Calculated properties

formula, system, method, remark, result
metathesis reaction WH2F4 + AlH3 → WH3F3 + AlH2F in the gas phase, -, PW6B95-D3(BJ)//ωB97X-D3(BJ), "not checked against measurements; part of the path wasn't followed, so the barrier may be higher", "transition-state enthalpy at 298 K (relative to the separated reactants, singlet path) -70.6 kJ/mol"
gas-phase oxidative addition of SiHCl3 to NiCl2 to form NiH(SiCl3)Cl2, -, PW6B95-D3(BJ)//ωB97X-D3(BJ), "the same calculation in ωB97M-V missed its lab check on activation energies; the saddle lies below the product; part of the path wasn't followed, so the barrier may be higher; a far lower saddle may exist", "transition-state enthalpy at 298 K (relative to the separated reactants, triplet path) 212.3 kJ/mol"
metathesis reaction WO(CH3)3F + Al(CH3)3 → WO(CH3)4 + Al(CH3)2F in the gas phase, -, ωB97M-V//ωB97X-D3(BJ), not checked against measurements; a lower saddle may exist, "transition-state enthalpy at 298 K (relative to the separated reactants, singlet path, step 2 of 2) -29.5 kJ/mol"
metathesis reaction RuF5 + Al(C2H5)3 → Ru(C2H5)F4 + Al(C2H5)2F in the gas phase, -, PBE0-D3(BJ)//ωB97X-D3(BJ), "not checked against measurements; DFT didn't confirm the whole path; spin-contaminated; part of the path wasn't followed, so the barrier may be higher", "transition-state enthalpy at 298 K (relative to the separated reactants, quartet path) -221.7 kJ/mol"
metathesis reaction Hf(CH3O)4 + SiH2Cl2 → Hf(CH3O)3Cl + SiH2ClOCH3 in the gas phase, -, r2SCAN-D4//ωB97X-D3(BJ), not checked against measurements, "transition-state enthalpy at 298 K (relative to the separated reactants, singlet path, step 2 of 2) -29.6 kJ/mol"
the gas-phase ligand exchange SiH2(OCH3)2 + SiH4 → SiH3OCH3 + SiH3OCH3, -, r2SCAN-D4//ωB97X-D3(BJ), "not checked against measurements; part of the path wasn't followed, so the barrier may be higher", "transition-state enthalpy at 298 K (relative to the separated reactants, singlet path) 94.0 kJ/mol"
"Hf(N(CH3)2)4 + SiH2Cl2 → Hf(N(CH3)2)3(SiHCl2) + HN(CH3)2 (silylation, gas phase)", -, PBE0-D3(BJ)//ωB97X-D3(BJ), "not checked against measurements; part of the path wasn't followed, so the barrier may be higher", "transition-state enthalpy at 298 K (relative to the separated reactants, singlet path, step 2 of 2) 32.4 kJ/mol"
gas-phase protolysis TiCpCl3 + N2H4 → Ti(NH2NH)CpCl2 + HCl, -, PW6B95-D3(BJ)//ωB97X-D3(BJ), the same calculation in ωB97M-V missed its lab check on activation energies; one step's saddle wasn't found in DFT, "transition-state enthalpy at 298 K (relative to the separated reactants, singlet path, step 1 of 2) 4.5 kJ/mol"
gas-phase protolysis Ru(dmpd)2 + HI → Ru(dmpd)I + Hdmpd, "Hdmpd: 2,4-dimethyl-1,3-pentadiene, dmpd: 2,4-dimethylpentadienyl", ωB97M-V//ωB97X-D3(BJ), this method missed its lab check on activation energies, "transition-state enthalpy at 298 K (relative to the separated reactants, singlet path, step 1 of 2) 7.8 kJ/mol"
gas-phase proton-transfer reaction IrF6 + CH3SH → Ir(CH3S)F5 + HF, -, PW6B95-D3(BJ)//ωB97X-D3(BJ), the same calculation in ωB97M-V missed its lab check on activation energies; one step's saddle wasn't found in DFT; strong spin-orbit coupling is left out, "transition-state enthalpy at 298 K (relative to the separated reactants, quartet path, step 2 of 2) 4.6 kJ/mol"
addition channel of the gas-phase CrO2Cl2 + NH3 reaction leading to Cr(NH2O)(OH)Cl2, -, PW6B95-D3(BJ)//ωB97X-D3(BJ), "not checked against measurements; part of the path wasn't followed, so the barrier may be higher", "transition-state enthalpy at 298 K (relative to the separated reactants, triplet path, step 2 of 2) 8.8 kJ/mol"
gas-phase protolysis SiH(N(CH3)2)3 + HI → SiHI(N(CH3)2)2 + HN(CH3)2, -, PBE0-D3(BJ)//ωB97X-D3(BJ), the same calculation in ωB97M-V missed its lab check on activation energies, "transition-state enthalpy at 298 K (relative to the separated reactants, singlet path, step 2 of 2) -25.8 kJ/mol"
gas-phase Ir(C2H4)(acac) + CH4 oxidative addition yielding IrH(C2H4)(acac)(CH3), acac: acetylacetonate, PW6B95-D3(BJ)//ωB97X-D3(BJ), the same calculation in ωB97M-V missed its lab check on activation energies, "transition-state enthalpy at 298 K (relative to the separated reactants, singlet path, step 2 of 2) -66.5 kJ/mol"
metathesis reaction RuCl4 + Al(C2H5)3 → Ru(C2H5)Cl3 + Al(C2H5)2Cl in the gas phase, -, PW6B95-D3(BJ)//ωB97X-D3(BJ) (ωB97X-V for some structures), "not checked against measurements; a ground state's spin is unsure; part of the path wasn't followed, so the barrier may be higher", "transition-state enthalpy at 298 K (relative to the separated reactants, singlet path) -41.3 kJ/mol"
the gas-phase ligand exchange Nb(CH3)3F2 + Al(CH3)3 → Nb(CH3)4F + Al(CH3)2F, -, ωB97M-V//ωB97X-D3(BJ), not checked against measurements, "transition-state enthalpy at 298 K (relative to the separated reactants, singlet path, step 2 of 2) 10.2 kJ/mol"
gas-phase ligand exchange Rh(C2H4)2(acac) + SiH3N(CH3)2 → Rh(N(CH3)2)(C2H4)2 + SiH3OC(CH3)(CHC(CH3)(O)), acac: acetylacetonate, PBE0-D3(BJ)//ωB97X-D3(BJ), not checked against measurements, "transition-state enthalpy at 298 K (relative to the separated reactants, singlet path, step 1 of 2) 58.1 kJ/mol"